Formula & Symmetry & Method & Magnetic moment [μB/atom] \\
\hline
Ag1 Ba1 Cu1 O4 & Amm2, No. 38 & r²SCAN+rVV10 & 0.00 \\